{"compound": "B2PN", "space_group": "P-4m2", "method": "DFT (PBE)", "conduction-band effective mass [m0]": 0.29}
{"compound": "LuCo4B", "space_group": "P6/mmm", "system": "no spin", "method": "DFT (PBEsol)", "unit-cell parameter a [Å]": 4.820, "c lattice constant [Å]": 6.777, "crystallographic density Dx [g cm⁻³]": 10.27, "mean NN distance [Å]": 2.212, "measured": "LuCo4B (CeCo4B type, P6/mmm): a = 4.95 Å (298 K)"}
{"compound": "GaP", "space_group": "R-3m", "system": "at 4 GPa", "method": "HSE06@PBE", "theoretical electronic band gap [eV]": 1.4, "measured": "GaP (phase not stated) at ambient pressure: band gap 2.24 eV (indirect, approximate)"}
{"compound": "In5P4As", "space_group": "I-4", "method": "DFT (PBE)", "remark": "doubtful: the gap is so narrow that the bands may be inverted", "conduction-band effective mass [m0]": 0.02}
{"compound": "zinc-blende SnC", "space_group": "F-43m", "method": "DFT (PBEsol)", "remark": "doubtful", "static dielectric constant": 14}
{"compound": "GeSi7C8", "space_group": "R3m", "method": "SevenNet-l3i5 (machine-learned potential)", "volume [Å³/atom]": 11}
{"compound": "MgSn5O6", "space_group": "Cm", "system": "+2.4% strain applied along the [010] axis", "method": "r2SCAN meta-GGA", "remark": "doubtful", "conduction-band effective mass [m0]": 0.39}
{"compound": "CoNiAl", "space_group": "Cm", "system": "ε_biax = +1% in the (001) plane", "method": "DFT (PBE)", "near-Fermi-level density of states (DOS, window half-width ≈ 0.2 eV) [states/eV per atom]": 0.896, "spin polarization around the Fermi energy [%]": -35.40, "largest atomic spin magnetic moment [Bohr magnetons]": 0.663, "total energy per atom referenced to zero strain [meV per atom]": 1.595, "average of the two in-plane principal stresses (tension taken as positive) [GPa]": 2.510}
{"compound": "WMoIrO9", "space_group": "P4mm", "method": "DFT-LDA", "near-Fermi-level density of states (DOS, window half-width ≈ 0.4 eV) [states/eV per atom]": 0.315}
{"compound": "Mg2SSe", "space_group": "R3m", "method": "PW91", "volume [Å³/atom]": 25}
{"compound": "CdHgSTe", "space_group": "P3m1", "system": "ε_biax = -1% in the (0001) plane", "method": "vdW-DF-C09", "total energy per atom referenced to zero strain [meV per atom]": 1.223, "average of the two in-plane principal stresses (tension taken as positive) [GPa]": -0.725}
{"compound": "fluorite-type nickel disilicide", "method": "BLYP", "near-Fermi-level density of states (DOS, window half-width ≈ 0.2 eV) [states/eV per atom]": 0.322, "average electron speed at the Fermi level [10⁵ m/s]": 7.387}
{"compound": "Zn4Te3S", "space_group": "P-43m", "system": "ε_biax = -1.6% in the (001) plane", "method": "DFT (PBE)", "mh* (harmonic average over directions) [m0]": 0.216}
{"compound": "beryllium (Be)", "space_group": "P63/mmc", "system": "ε_biax = +1.6% in the (0001) plane", "method": "DFT (PBE)", "near-Fermi-level density of states (DOS, window half-width ≈ 0.2 eV) [states/eV per atom]": 0.069}
{"compound": "titanium(IV) oxide (TiO2)", "space_group": "Fd-3m", "system": "ε_biax = +1.5% in the (001) plane", "method": "rigid-ion Morse (force field)", "total energy per atom referenced to zero strain [meV per atom]": 2.098, "average of the two in-plane principal stresses (tension taken as positive) [GPa]": 0.960}
{"compound": "TiNbO4", "space_group": "P-4m2", "method": "DFT (PBEsol)", "volume [Å³/atom]": 10}
{"compound": "TaMoIrAg", "space_group": "Pmm2", "method": "DFT (PBE)", "lowest ω_opt(Γ) (< 0 if imaginary) [1/cm]": 76.69}
{"compound": "LuScTaNbO8", "space_group": "P2", "system": "ε_biax = +3% in the (010) plane", "method": "DFT (PBE)", "remark": "doubtful", "conduction-band effective mass [m0]": 4.56}
{"compound": "GaAl2N3", "space_group": "P63mc", "system": "+5.4% shear, axes [1-100] and [0001]", "method": "PBE+D4", "mh* (harmonic average over directions) [m0]": 0.686}
{"compound": "InGaAsSb", "space_group": "R3m", "method": "DFT (PBEsol)", "volume [Å³/atom]": 28}
{"compound": "In2GaAlSb4", "space_group": "P-42m", "method": "SCAN", "theoretical electronic band gap [eV]": 0.0}
{"compound": "MgCdZn2Te4", "space_group": "Pm", "method": "DFT (PBEsol)", "mh* (harmonic average over directions) [m0]": 0.229, "shear modulus (VRH average) [GPa]": 16.96, "aggregate Young's modulus Y (VRH) [GPa]": 45.02, "VRH Poisson's ratio": 0.327, "longitudinal wave speed cL in a polycrystal [km/s]": 3.549}
{"compound": "MnFePtNi9", "space_group": "P4mm", "system": "-2.4% biaxial strain in the (110) plane", "method": "MACE-MPA-0 (machine-learned potential)", "total energy per atom referenced to zero strain [meV per atom]": 16.97, "average of the two in-plane principal stresses (tension taken as positive) [GPa]": -9.937}
{"compound": "Ti3Mo3Co7", "space_group": "R3m", "system": "ε_biax = +0.75% in the (11-20) plane", "method": "r2SCAN meta-GGA", "volume [Å³/atom]": 13}